Computed values

At the r²SCAN on r²SCAN+rVV10 geometries level, a free-standing (001) film of 6 cation layers cut from polar orthorhombic (Pca21) ZrO2 (polar axis c, with 2 H2O taken up on each face and 1 × (H⁺ taken off on the positive face and H⁺ added on the negative face) per 27 Å² cell) (remark: not checked against measurements) shows a surface energy γ (mean of both faces, relative to the crystal and free H2O at 0 K) of -0.23 J/m2, an excess energy over the bulk monoclinic (P21/c) polymorph and free H2O molecules at 0 K of -13.8 meV per cation and a parent bulk phase energy with the monoclinic (P21/c) bulk set to zero of 50.0 meV per cation.
At the LDA on r²SCAN+rVV10 geometries level, a polar o-phase (Pca21) Hf0.5Zr0.5O2 (011) film with 8 layers of metal ions and vacuum on both sides (polar axis c, Hf and Zr in alternate planes, with 1 × (O replaced by N on the positive face and H⁺ added on the negative face) per 37 Å² cell) (remark: not checked against measurements) shows a surface energy γ (mean of both faces, relative to the crystal and free NH3 and H2O at 0 K) of 1.95 J/m2, an excess energy over the bulk monoclinic (P21/c) polymorph and free NH3 and H2O molecules at 0 K of 613.8 meV per cation and a parent bulk phase energy with the monoclinic (P21/c) bulk set to zero of 43.3 meV per cation.
According to LDA on r²SCAN+rVV10 geometries, an isolated slab with 5 metal-atom layers built from bulk P42/nmc HfO2 in the (101) orientation (symmetry-constrained bare slab at +3% biaxial strain, indexed to a 3.6 × 3.6 × 5.2 Å cell) (remark: not checked against measurements; keeps its phase only while its symmetry is held) has a surface energy γ (mean of both faces, relative to the equally strained crystal) of 1.70 J/m2, an E − E_bulk(monoclinic P21/c, unstrained) of 683.7 meV per cation and an absolute vacuum-level difference between the two surfaces of 0.00 eV.
At the one-shot HSE06 on r²SCAN+rVV10 orbitals and geometries level, a free-standing brookite TiO2(001) slab with 6 cation layers (Miller indices referred to a 9.2 × 5.4 × 5.1 Å cell, 2 HCl adsorbed per 50 Å² surface cell on each side) (remark: not checked against measurements) shows a surface energy γ (mean of both faces, relative to the crystal and free HCl at 0 K) of 0.33 J/m2 and an adsorption energy per HCl relative to the bare film (negative if favorable) of -0.962 eV.